First-principles data

HSE06 run on 3C-silicon carbide, silicon-site nickel, 3C polytype, charge 0, spin 1, about Cs symmetry, nucleus: C with 3 Si at 1.88 to 1.90 Å and 1 Ni at 1.96 Å, 1.96 Å from the atom with the most spin finished: isotropic ¹³C hyperfine coupling a = -8.09 MHz, axial ¹³C hyperfine coupling b (A∥ = a + 2b) = -8.65 MHz, net spin on the atom (in its Voronoi cell) = -0.146 electrons, net s spin on the atom (in its PAW sphere) = -0.005 electrons, net p spin on the atom (in its PAW sphere) = -0.086 electrons